GGA-PBEsol gives Cd on the Mn site (Cd_Mn) in CrMn2Si (#225) (1 in every 16 substituted) an electronic density of states near the Fermi level (within about 0.4 eV) of 0.857 states/eV per atom.
r²SCAN predicts that the (110) surface plane of VWCr2 (#225) (slab thickness = 8.3 Å) has a surface energy γ of 3.37 J/m2.